Calculated properties

compound & space group & system & method & remark & result \\
\hline
orthorhombic HfO$_{2}$ (hafnia) & Pca2$_{1}$, #29 & complex of magnesium at the hafnium position and titanium at the hafnium position, minimum-energy configuration at every charge state & r²SCAN & not checked against measurements & relaxation volume (charge -2, Fermi level at the valence band top) -1.2 Å³; relaxation volume (charge -2, Fermi level at the conduction band bottom) -4.7 Å³; slope of the formation energy with tensile biaxial strain in the (001) plane (charge -2, Fermi level at the valence band top) 55 meV/%; slope of the formation energy with tensile strain under uniaxial stress along [100] (charge -2, Fermi level at the valence band top) 38 meV/% \\
amorphous GaZnO_x (Ga/Zn = 1/2) & - & Zn atom (bonded to 4 O; 3.21 Å from the defect) at an O vacancy holding one H (charge -1; as H on metal; the missing O was bonded to 1 Ga and 2 Zn; nearest metals Zn at 1.4 Å, Ga at 1.6 Å, Zn at 2.3 Å, Zn at 3.2 Å and Zn at 3.3 Å) & LAK on r2SCAN geometries & such values missed their lab check; a learned potential made the glass; metals trap two of the electrons, and in HSE06 such forms are almost never as stable as charge +1 & quadrupole coupling C_Q of ⁶⁷Zn 19.1 MHz \\
WSi2 & I4/mmm & He trapped at a vacancy of Si, He next to 9 Si and 5 W, including the vacancy's formation, He taken from He gas, removed Si referred to the pure element & RPBE on rescaled r2SCAN geometries & not checked against measurements; vacancy energies converge slowly with the cell's size in this crystal & solution energy (without zero-point energy) 3.81 eV; solution energy (with zero-point energy from r2SCAN) 3.91 eV \\
breakdown of Zn(C$_{2}$H$_{5}$)$_{2}$* into Zn(C$_{2}$H$_{5}$)* and C$_{2}$H$_{5}$* on an Ru(0001) surface carrying a preadsorbed Zn layer of 15.7 atoms per nm² & - & simulation cell of 1.02 nm² in the surface plane & RPBE//rev-vdW-DF2 & the clean surface's value is doubtful & energy of the transition state less that on the clean surface, both relative to the gas 0.59 eV \\
SiH$_{3}$N(CH$_{3}$)$_{2}$* on N(CH$_{3}$)$_{2}$-precovered Ni-terminated δ-Ni$_{2}$Si(100) (cell axes ordered b < a < c, 3.8 N(CH$_{3}$)$_{2}$ per nm²) & - & simulation cell of 1.05 nm² in the surface plane & RPBE//rev-vdW-DF2 & the same calculation in rev-vdW-DF2 missed its lab check on clean surfaces; the surface itself rearranges; the layer rearranges into a higher form than its reference, and a lower one may exist & adsorption energy (negative if bound) 0.43 eV \\
V_N defect in the interface region of Al$_{2}$SiO$_{5}$ on GaN(0001) & - & depth 6.1 Å in GaN, interface 2 = N-polar (000$\bar{1}$) GaN meeting Al$_{2}$SiO$_{5}$, 4 Ga nearest neighbours & HISS & one site in one model; not converged with the cell's size; an unsure charge correction; the same calculation in HSE06 missed its lab check & transition level above valence band of GaN (+3/+1) 1.32 eV \\
diamond cubic Si & Fd-3m & Ga on Si's site next to interstitial Cr, charge +1, spin 2, about Cs symmetry, nucleus: Si with 4 Si at 2.33 to 2.36 Å, 4.88 Å from the atom with the most spin & HSE & the isotropic part lacks core polarization & isotropic ²⁹Si hyperfine coupling a -6.42 MHz; axial ²⁹Si hyperfine coupling b (A∥ = a + 2b) -0.69 MHz \\
LaAlO$_{3}$ (amorphous) & - & one H2 molecule, at one cell's bottleneck, in a ring of 2 Al, 2 La and 4 O atoms, centred 1.13 Å from the nearest atom of the undisturbed glass, closest contact H to O 1.87 Å, at the transition state & r2SCAN+rVV10 & a learned potential made the glass; bonds of the glass change; for the intact gas, which may also react with the glass & harmonic wavenumber of the guest with the glass held still (highest mode) 4100 cm-1; harmonic wavenumber of the guest with the glass held still (2nd highest mode) 1050 cm-1; harmonic wavenumber of the guest with the glass held still (3rd highest mode) 790 cm-1; harmonic wavenumber of the guest with the glass held still (4th highest mode) 760 cm-1; harmonic wavenumber of the guest with the glass held still (5th highest mode) 510 cm-1 \\